DFT results

tetragonal Ba3AlO5 in I4/mcm, Zn replacing Al, 1 in 8
functional: r²SCAN+SOC
remark: doubtful: it includes the strain energy of another functional's geometry
energy of substitution: 6.28 eV

orthorhombic TaRhSi in Pnma, Nb replacing Ta, 1 in 8
functional: PBEsol
energy of substitution: -0.14 eV

monoclinic Au3O4 in P21/c, Ag replacing Au (site 2 of 2), 1 in 12
functional: MACE-MPA-0 (machine-learned potential)
energy of substitution: -0.27 eV

hexagonal Zr5Pb3Se in P63/mcm, P replacing Se, 1 in 4
functional: HSE06
energy of substitution: -0.40 eV

hexagonal Zr6RhAl2 in P-62m, Si replacing Al, 1 in 6
functional: r2SCAN
energy of substitution: -0.88 eV

monoclinic MgB7 in C2/m, Sb replacing Mg (12-fold site), 1 in 8
functional: HSE06
energy of substitution: 7.40 eV

tetragonal Ca5GaGe2 in I4/mcm, Sn replacing Ga, 1 in 4
functional: LDA
remark: doubtful: it includes the strain energy of another functional's geometry
energy of substitution: -1.20 eV

monoclinic CaBi2O4 in C2/m, Mg replacing Bi, 1 in 8
functional: vdW-DF2
remark: doubtful: it includes the strain energy of another functional's geometry
energy of substitution: -1.72 eV

monoclinic AlSBr in C2/m, Mg replacing Al, 1 in 12
functional: rVV10
energy of substitution: 0.87 eV

cubic Lu3TlC in Pm-3m, Cl replacing C, 1 in 8
functional: AM05
remark: doubtful: it includes the strain energy of another functional's geometry
energy of substitution: -0.15 eV

tetragonal Ga2Se2Te in I41md, Pb replacing Ga, 1 in 12
functional: HSE06
remark: doubtful: it includes the strain energy of another functional's geometry
energy of substitution: 1.56 eV

GaB2P2Sb in P3m1, Ge substituting for P (next to 3 B and 1 Ga), 1 in 8
functional: GAM
energy of substitution: 0.30 eV